Simulation summary

[an independent-particle absorption spectrum with spin-orbit coupling (PBE, with HSE06's shift)] AcTlTe2 (space group #166), gap: HSE06, wavelength: 589, thickness: 500: calculated optical absorption edge minus bandgap (with SOC) = 0.69 eV, variation of the optical absorption onset with polarisation (SOC included) = 0.13 eV, absorption coefficient α at λ = 589 nm (SOC included) = 0.52 per μm, upper limit of solar power conversion efficiency (PCE) for a 500 nm film with SOC included = 13.2 %, refractive index at 589 nm including spin-orbit coupling = 3.51, birefringence Δn at 589 nm including spin-orbit coupling = 0.153
[an independent-particle absorption spectrum with spin-orbit coupling (r²SCAN, with HSE06's shift)] Sb4O5 (space group Imm2), gap: HSE06, wavelength: 589, thickness: 500: calculated optical absorption edge minus bandgap (with SOC) = 0.09 eV, refractive index at 589 nm including spin-orbit coupling = 2.30, birefringence Δn at 589 nm including spin-orbit coupling = 0.008
[an independent-particle absorption spectrum with spin-orbit coupling (r²SCAN, with HSE06's shift)] RbCsBr6 (space group #97), gap: HSE06, wavelength: 589, thickness: 500: calculated optical absorption edge minus bandgap (with SOC) = 0.00 eV, refractive index at 589 nm including spin-orbit coupling = 2.38, birefringence Δn at 589 nm including spin-orbit coupling = 1.092